We ran r²SCAN+rVV10 shifted to the HSE06 gap on C12H12N2O8U in P-1 and found that its long-wavelength refractive index is 1.78, its electronic dielectric constant is 3.16, its refractive index at 589 nm is 1.82, its optical anisotropy Δn in the long-wavelength limit is 0.291, its birefringence value (Δn) at λ = 589 nm is 0.329 and its V_d is 28.

We ran r²SCAN+rVV10 shifted to the HSE06 gap on monoclinic AlGa2Te3 in C2/m, #12 and found that its long-wavelength refractive index is 2.88, its electronic dielectric constant is 8.30, its refractive index at 589 nm is 3.30, its optical anisotropy Δn in the long-wavelength limit is 0.119, its birefringence value (Δn) at λ = 589 nm is 0.204 and its threshold energy for direct absorption of 1 per micrometer is 2.12 eV.

We ran r²SCAN+U+rVV10 shifted to the HSE06 gap on KTlNiCl6 in P-31c and found that its long-wavelength refractive index is 1.82, its electronic dielectric constant is 3.33, its refractive index at 589 nm is 1.88, its optical anisotropy Δn in the long-wavelength limit is 0.054, its birefringence value (Δn) at λ = 589 nm is 0.067 and its V_d is 20.

When orthorhombic Pt2PdZnO6 in Cmmm, #65 is calculated with r²SCAN shifted to the HSE06 gap, the long-wavelength refractive index is 2.77, the electronic dielectric constant is 7.66, the refractive index at 589 nm is 3.02, the optical anisotropy Δn in the long-wavelength limit is 0.112, the birefringence value (Δn) at λ = 589 nm is 0.256 and the threshold energy for direct absorption of 1 per micrometer is 2.42 eV.

When rhombohedral BiLiNa2Cl6 in R3, #146 is calculated with r²SCAN shifted to the HSE06 gap + spin-orbit coupling, the long-wavelength refractive index is 1.89, the electronic dielectric constant is 3.55, the refractive index at 589 nm is 1.96, the optical anisotropy Δn in the long-wavelength limit is 0.004, the birefringence value (Δn) at λ = 589 nm is 0.003 and the V_d is 15.

When trigonal SnLiFrF6 in P312, #149 is calculated with r²SCAN shifted to the HSE06 gap, the long-wavelength refractive index is 1.43, the electronic dielectric constant is 2.04, the refractive index at 589 nm is 1.43, the optical anisotropy Δn in the long-wavelength limit is 0.002, the birefringence value (Δn) at λ = 589 nm is 0.002 and the V_d is 82.

We ran r²SCAN+rVV10 shifted to the HSE06 gap on orthorhombic Ba(OH)2·H2O in Pmc21, #26 and found that its long-wavelength refractive index is 1.66, its electronic dielectric constant is 2.74, its refractive index at 589 nm is 1.67, its optical anisotropy Δn in the long-wavelength limit is 0.044, its birefringence value (Δn) at λ = 589 nm is 0.047 and its V_d is 64.

When triclinic C10H7CuN7O in P-1, #2 is calculated with r²SCAN+rVV10 shifted to the HSE06 gap, the long-wavelength refractive index is 1.74, the electronic dielectric constant is 3.03, the refractive index at 589 nm is 1.77, the optical anisotropy Δn in the long-wavelength limit is 0.313, the birefringence value (Δn) at λ = 589 nm is 0.335 and the V_d is 36.

We ran r²SCAN+rVV10 shifted to the HSE06 gap on monoclinic C12H13IN2O4 in P21, #4 and found that its long-wavelength refractive index is 1.80, its electronic dielectric constant is 3.26, its refractive index at 589 nm is 1.86, its optical anisotropy Δn in the long-wavelength limit is 0.441, its birefringence value (Δn) at λ = 589 nm is 0.499 and its V_d is 19.

When monoclinic C16H10Se4 in P21/c, #14 is calculated with r²SCAN+rVV10 shifted to the HSE06 gap, the long-wavelength refractive index is 2.19, the electronic dielectric constant is 4.79, the refractive index at 589 nm is 2.38, the optical anisotropy Δn in the long-wavelength limit is 0.523, the birefringence value (Δn) at λ = 589 nm is 0.773 and the threshold energy for direct absorption of 1 per micrometer is 1.90 eV.

We ran r²SCAN+rVV10 shifted to the HSE06 gap on monoclinic PbSbS2Cl in P21/m, #11 and found that its long-wavelength refractive index is 2.89, its electronic dielectric constant is 8.37, its refractive index at 589 nm is 3.62, its optical anisotropy Δn in the long-wavelength limit is 0.911, its birefringence value (Δn) at λ = 589 nm is 2.033 and its threshold energy for direct absorption of 1 per micrometer is 2.17 eV.

Experimentally, TiO2 (anatase, I41/amd) has a refractive index of 2.52 (powder, pigment). Experimentally, TiO2 (phase not stated) has a size of the birefringence of 0.287 (single crystal). Experimentally, TiO2 (rutile, P42/mnm) has an electronic permittivity of 7 (single crystal, direction not clearly stated). When ramsdellite TiO2 in Pnma is calculated with r²SCAN shifted to the HSE06 gap, the long-wavelength refractive index is 2.28, the electronic dielectric constant is 5.18, the refractive index at 589 nm is 2.36, the optical anisotropy Δn in the long-wavelength limit is 0.257, the birefringence value (Δn) at λ = 589 nm is 0.281 and the V_d is 20.

We ran r²SCAN+rVV10 shifted to the HSE06 gap on triclinic C18H22CuN4O6 in P-1, #2 and found that its long-wavelength refractive index is 1.69, its electronic dielectric constant is 2.85, its refractive index at 589 nm is 1.72, its optical anisotropy Δn in the long-wavelength limit is 0.271, its birefringence value (Δn) at λ = 589 nm is 0.304 and its V_d is 31.

We ran r²SCAN+rVV10 shifted to the HSE06 gap on monoclinic TcRb2I4Br2 in C2/m, #12 and found that its long-wavelength refractive index is 2.24, its electronic dielectric constant is 5.01, its refractive index at 589 nm is 2.64, its optical anisotropy Δn in the long-wavelength limit is 0.153, its birefringence value (Δn) at λ = 589 nm is 0.369 and its threshold energy for direct absorption of 1 per micrometer is 2.29 eV.

When trigonal Zn2LiNa3H8 in P-3m1, #164 is calculated with r²SCAN shifted to the HSE06 gap, the long-wavelength refractive index is 1.82, the electronic dielectric constant is 3.32, the refractive index at 589 nm is 1.87, the optical anisotropy Δn in the long-wavelength limit is 0.017, the birefringence value (Δn) at λ = 589 nm is 0.020 and the V_d is 22.

When rhombohedral SrSiF6 in R-3, #148 is calculated with r²SCAN shifted to the HSE06 gap, the long-wavelength refractive index is 1.39, the electronic dielectric constant is 1.92, the refractive index at 589 nm is 1.39, the optical anisotropy Δn in the long-wavelength limit is 0.000, the birefringence value (Δn) at λ = 589 nm is 0.000 and the V_d is 140.

We ran r²SCAN+rVV10 shifted to the HSE06 gap on CsBa2US5 in Immm and found that its long-wavelength refractive index is 2.22, its electronic dielectric constant is 4.92, its refractive index at 589 nm is 2.39, its optical anisotropy Δn in the long-wavelength limit is 0.103, its birefringence value (Δn) at λ = 589 nm is 0.113 and its threshold energy for direct absorption of 1 per micrometer is 2.50 eV.

When Na3GdI2Br4 in C2 is calculated with r²SCAN+rVV10 shifted to the HSE06 gap, the long-wavelength refractive index is 1.76, the electronic dielectric constant is 3.10, the refractive index at 589 nm is 1.79, the optical anisotropy Δn in the long-wavelength limit is 0.022, the birefringence value (Δn) at λ = 589 nm is 0.026 and the V_d is 33.

We ran r²SCAN+U shifted to the HSE06 gap on monoclinic VNb2Li3O6 in C2/m, #12 and found that its long-wavelength refractive index is 2.98, its electronic dielectric constant is 8.90, its refractive index at 589 nm is 3.62, its optical anisotropy Δn in the long-wavelength limit is 1.575, its birefringence value (Δn) at λ = 589 nm is 3.444 and its threshold energy for direct absorption of 1 per micrometer is 1.26 eV.

We ran r²SCAN+rVV10 shifted to the HSE06 gap on monoclinic NbKBr6 in C2/c, #15 and found that its long-wavelength refractive index is 2.24, its electronic dielectric constant is 5.00, its refractive index at 589 nm is 2.61, its optical anisotropy Δn in the long-wavelength limit is 0.090, its birefringence value (Δn) at λ = 589 nm is 0.225 and its threshold energy for direct absorption of 1 per micrometer is 2.46 eV.

When Ba6P3Br2Cl in P-3m1 is calculated with r²SCAN+rVV10 shifted to the HSE06 gap, the long-wavelength refractive index is 2.31, the electronic dielectric constant is 5.34, the refractive index at 589 nm is 2.67, the optical anisotropy Δn in the long-wavelength limit is 0.020, the birefringence value (Δn) at λ = 589 nm is 0.049 and the threshold energy for direct absorption of 1 per micrometer is 1.88 eV.

When rhombohedral MgBiO3 in R-3, #148 is calculated with r²SCAN shifted to the HSE06 gap, the long-wavelength refractive index is 2.34, the electronic dielectric constant is 5.48, the refractive index at 589 nm is 3.10, the optical anisotropy Δn in the long-wavelength limit is 0.013, the birefringence value (Δn) at λ = 589 nm is 0.470 and the threshold energy for direct absorption of 1 per micrometer is 2.15 eV.

When rhombohedral Nb3ZrO6 in R-3, #148 is calculated with r²SCAN shifted to the HSE06 gap, the long-wavelength refractive index is 2.67, the electronic dielectric constant is 7.15, the refractive index at 589 nm is 3.06, the optical anisotropy Δn in the long-wavelength limit is 0.035, the birefringence value (Δn) at λ = 589 nm is 0.081 and the threshold energy for direct absorption of 1 per micrometer is 2.18 eV.

When C17H16N2S in P-1 is calculated with r²SCAN+rVV10 shifted to the HSE06 gap, the long-wavelength refractive index is 2.13, the electronic dielectric constant is 4.55, the optical anisotropy Δn in the long-wavelength limit is 1.201, the threshold energy for direct absorption of 1 per micrometer is 2.17 eV, the calculated onset–gap separation (E_onset − E_gap) is 0.01 eV and the threshold energy for direct absorption of 10 per micrometer is 2.17 eV.